Computed values

Lu4CGa2 (No. 139) / vdW-DF-cx / density of states within about 0.2 eV of the Fermi level: 0.285 states/eV per atom